Computed values

Zn<sub>3</sub>TlO<sub>4</sub> in I-42m, tetragonal
functional: DFT (r2SCAN)
calculated band gap: 0.0 eV

Tc<sub>4</sub>MoSi<sub>3</sub>(112) in I4/mcm, tetragonal
functional: DFT (r2SCAN)
γ<sub>surf</sub>: 2.4 J m⁻²